compound  space group  theory  result
magnesium rhodium nickel carbide (MgRhNi₂C)  P4/mmm  PET-OMat-S (machine-learned potential)  elastic stiffness coefficient c44 52.46 GPa; Poisson's ratio (Voigt–Reuss–Hill average) 0.330; longitudinal sound speed in the polycrystalline material 6.163 km s⁻¹; transverse acoustic velocity vT in polycrystalline form 3.102 km s⁻¹; Debye temperature (elastic) 454.2 K
Ir-Pd-Cu-Al compound IrPdCuAl  F-43m  GAM  elastic stiffness coefficient c44 132.6 GPa; Poisson's ratio (Voigt–Reuss–Hill average) 0.279; longitudinal sound speed in the polycrystalline material 5.014 km s⁻¹; transverse acoustic velocity vT in polycrystalline form 2.776 km s⁻¹; Debye temperature (elastic) 383.8 K
Ta-W-Co compound TaWCo₆  P4/mmm  MACE-MPA-0 (machine-learned potential)  elastic stiffness coefficient c44 161.1 GPa; Poisson's ratio (Voigt–Reuss–Hill average) 0.270; longitudinal sound speed in the polycrystalline material 5.809 km s⁻¹; transverse acoustic velocity vT in polycrystalline form 3.262 km s⁻¹; Debye temperature (elastic) 472.7 K
Li-Sc-Ni-Sn compound LiScNiSn  F-43m  DFT (PBEsol)  elastic stiffness coefficient c44 87.46 GPa; Poisson's ratio (Voigt–Reuss–Hill average) 0.214; longitudinal sound speed in the polycrystalline material 5.591 km s⁻¹; transverse acoustic velocity vT in polycrystalline form 3.372 km s⁻¹; Debye temperature (elastic) 447.9 K
Ca-Pd-Au compound Ca₂Pd₃Au  R-3m  MACE-MPA-0 (machine-learned potential)  elastic stiffness coefficient c44 31.66 GPa; Poisson's ratio (Voigt–Reuss–Hill average) 0.298; longitudinal sound speed in the polycrystalline material 3.931 km s⁻¹; transverse acoustic velocity vT in polycrystalline form 2.109 km s⁻¹; Debye temperature (elastic) 258.7 K
Ti-Ir-In compound TiIr₂In  I4/mmm  PET-OMAD-S (machine-learned potential)  elastic stiffness coefficient c44 112.1 GPa; Poisson's ratio (Voigt–Reuss–Hill average) 0.315; longitudinal sound speed in the polycrystalline material 4.834 km s⁻¹; transverse acoustic velocity vT in polycrystalline form 2.510 km s⁻¹; Debye temperature (elastic) 335.9 K
In7NAs6  R3  DFT (PBEsol)  elastic stiffness coefficient c44 24.15 GPa; Poisson's ratio (Voigt–Reuss–Hill average) 0.308; calculated Vickers hardness (empirical relation) 4.138 GPa; longitudinal sound speed in the polycrystalline material 4.123 km s⁻¹; transverse acoustic velocity vT in polycrystalline form 2.171 km s⁻¹; Debye temperature (elastic) 244.4 K
Sr-Mg-Ag compound SrMg₂Ag₄  I4/mmm  DFT (PBEsol)  elastic stiffness coefficient c44 17.59 GPa; Poisson's ratio (Voigt–Reuss–Hill average) 0.325; longitudinal sound speed in the polycrystalline material 3.761 km s⁻¹; transverse acoustic velocity vT in polycrystalline form 1.916 km s⁻¹; Debye temperature (elastic) 233.1 K